Task: estimate the WC result for Pt2Ge3 (P63/mmc).
Answer: density of states within about 0.2 eV of the Fermi level 0.377 states/eV per atom

Q: What does DFT-PBEsol give for PtPdCu3 (Imm2)?
A: The density of states within about 0.2 eV of the Fermi level is 0.543 states/eV per atom.

Task: estimate the DFT (LDA) result for CuFe2Si (Fm-3m).
Answer: density of states within about 0.2 eV of the Fermi level 0.995 states/eV per atom, mean Fermi velocity 2.590 10⁵ m/s, spin polarisation near the Fermi level -54.15 % and largest spin moment on one atom 1.023 μB

Task: estimate the r2SCAN+D3(BJ)-ATM result for TiGa7 (Fm-3m).
Answer: density of states within about 0.2 eV of the Fermi level 0.489 states/eV per atom

Task: estimate the DFT-PBEsol result for Mg5Pt3 (Cmmm).
Answer: density of states within about 0.2 eV of the Fermi level 0.307 states/eV per atom

Q: What does r2SCAN+D3(BJ) give for niobium disulphide (P-6m2) (at 4 GPa)?
A: The density of states within about 0.2 eV of the Fermi level is 0.844 states/eV per atom and the mean Fermi velocity is 2.674 10⁵ m/s.

Q: What does LDA (VWN) give for AgHgF3 (Pm-3m)?
A: The density of states within about 0.2 eV of the Fermi level is 0.186 states/eV per atom.

Q: What does DFT-HSE06 give for ordered W1.5Mo1.5Ni (P4mm) (+1.5% shear strain between [001] and [110])?
A: The density of states within about 0.2 eV of the Fermi level is 0.629 states/eV per atom, the energy relative to the unstrained cell is 1.241 meV/atom and the shear stress is 1.958 GPa.

Task: estimate the DFT-PBEsol result for Cs2RbNbOF5 (I4mm) (+2% biaxial strain in the (100) plane, other dimensions held).
Answer: density of states within about 0.2 eV of the Fermi level 0.551 states/eV per atom, energy relative to the unstrained cell 2.525 meV/atom and mean in-plane stress, positive in tension 1.291 GPa

Q: What does DFT-PBEsol give for Nb2Ru5 (R-3m)?
A: The density of states within about 0.2 eV of the Fermi level is 1.254 states/eV per atom, the shear modulus (Hill average) is 63.89 GPa, the Young's modulus (Hill average) is 177.8 GPa, the elastic constant C11 is 440.1 GPa, the elastic constant C12 is 212.4 GPa and the elastic constant C13 is 170.3 GPa.

Q: What does DFT-r2SCAN give for Ir3Pt2Al5 (P4/mmm) (-2% biaxial strain in the (001) plane)?
A: The density of states within about 0.2 eV of the Fermi level is 0.240 states/eV per atom, the energy relative to the unstrained cell is 9.949 meV/atom and the mean in-plane stress, positive in tension is -5.785 GPa.

Task: estimate the DFT-PBEsol result for InCo2AsP (Fmm2) (on the lattice of MgCo2AsP).
Answer: density of states within about 0.2 eV of the Fermi level 0.701 states/eV per atom

Q: What does r2SCAN+rVV10 give for Yb3InC (Pm-3m)?
A: The density of states within about 0.2 eV of the Fermi level is 1.387 states/eV per atom.

Task: estimate the DFT-PBEsol result for U2NiZnSn2 (P-6m2).
Answer: density of states within about 0.2 eV of the Fermi level 1.446 states/eV per atom, spin polarisation near the Fermi level 34.67 % and largest spin moment on one atom 1.842 μB

Q: What does DFT-r2SCAN give for La2Pd2Cd (P4/mbm) (remark: doubtful)?
A: The density of states within about 0.2 eV of the Fermi level is 0.722 states/eV per atom.

Q: What does DFT-r2SCAN give for L12 Pt3In (Pm-3m) (+1.6% uniaxial strain along [110])?
A: The density of states within about 0.2 eV of the Fermi level is 0.723 states/eV per atom, the mean Fermi velocity is 4.144 10⁵ m/s, the energy relative to the unstrained cell is 2.319 meV/atom and the uniaxial stress, positive in tension is 2.724 GPa.